Calculated properties

| Crystal | System | Theory | Remark | Segregation energy from a substitutional site in bulk Mo (negative if bound) [eV] |
|---|---|---|---|---|
| grain-boundary Li in bcc Mo, S3 (111)[1-10] symmetric tilt boundary | solute on the roomiest Mo site, 0.69 nm² of boundary per solute atom | DFT-r2SCAN | this method missed its lab check | -0.43 |